DFT results

| compound | symmetry | system | functional | remark | result |
|---|---|---|---|---|---|
| reaction Ru(Me-amd)2(CO)2* → Ru(CH3NC(CH3)NCH2)(Me-amd)(CO)2* + H* on Ru(0001) precovered with 3.8 NH per nm² | - | 1.59 nm² cell, Me-amd: N,N'-dimethylacetamidinate | r²SCAN+rVV10//rev-vdW-DF2 | the same calculation in rev-vdW-DF2 missed its lab check on clean surfaces' barriers | activation barrier from the adsorbed reactant 0.52 eV; energy of the transition state relative to the gas-phase reactant -3.94 eV |
| reaction AlH3(N(CH3)3)* → AlH3* + N(CH3)3* on Al-terminated θ-CuAl2(001) precovered with 1.1 hfac per nm² | - | 1.83 nm² cell, hfac: hexafluoroacetylacetonate | optB88-vdW//rev-vdW-DF2 | the same calculation in rev-vdW-DF2 missed its lab check on clean surfaces' barriers; the saddle has no imaginary mode on a rigid slab; the clean surface's cell may differ in width | energy of the transition state less that on the clean surface, both relative to the gas 0.00 eV |
| a-GaZnO (Ga:Zn = 5:1) | - | O atom (bonded to 3 Ga and 1 Zn; to 3 Ga without the defect; 2.70 Å from the defect) at an O vacancy holding one H (charge -1; as H on metal; the missing O was bonded to 2 Ga and 1 Zn; nearest metals Ga at 1.4 Å, Ga at 1.8 Å, Zn at 2.8 Å, Ga at 3.2 Å and Ga at 3.3 Å) | LAK on r²SCAN geometries | such values missed their lab check; a learned potential made the glass; metals trap two of the electrons | quadrupole coupling C_Q of ¹⁷O -2.06 MHz |
| H-passivated Si(100)-2×1 (one H on every dimer atom) after H-to-I exchange at an areal density of 0.8 nm⁻² | - | recoil ejection of SiI from the surface, kick along the outward normal to the group SiI as a whole, which has 3 Si-Si bonds to the surface and whose Si lies 2.29 Å below the highest atom, 1.18 nm² cell at 0 K | r²SCAN molecular dynamics | not checked against measurements; it's so stretched that it may come apart | outward kinetic energy left to the SiI once it has escaped (estimated after a recoil of 33 eV) 21.70 eV; outward kinetic energy left to the SiI once it has escaped (estimated after a recoil of 34.86 eV) 24.29 eV |
| bare (0001) face of low quartz (SiO2) terminated by siloxane groups | - | reaction ZrCl4 → ZrCl3* + Cl* (dissociative adsorption), 1.44 nm² cell | r²SCAN+rVV10 | another bond may react more easily; may be largely strain; one edge is a state of the slab's back | calculated gap of the thin slab with its surface states (with the products adsorbed) 4.75 eV |
| tetragonal TiAl3 | No. 139 | Cd diffusion via vacancies, on Al's site, paired with a vacancy of Al | PBEsol on r²SCAN geometries | the same calculation in r2SCAN missed its lab check; an upper bound | activation energy of diffusion at a fixed vacancy concentration 0.66 eV |
| a-GaZnO (Ga:Zn = 2:1) | - | O atom (bonded to 2 Ga and 1 Zn; 3.17 Å from the defect) at interstitial H (charge -1; as a hydroxyl; nearest metals Ga at 2.4 Å, Zn at 2.4 Å, Zn at 2.5 Å, Ga at 3.0 Å and Ga at 3.4 Å) | r²SCAN | such values missed their lab check; a learned potential made the glass; metals trap two of the electrons; includes a lasting rearrangement of the glass | quadrupole coupling C_Q of ¹⁷O 5.11 MHz; field-gradient asymmetry η 0.30 |
| the reaction SiBr2Cl* → SiBr2* + Cl* on Mo/Si-terminated tetragonal MoSi2(110) | - | - | RPBE//rev-vdW-DF2 | not checked against measurements | reaction energy (each species adsorbed separately) -0.18 eV |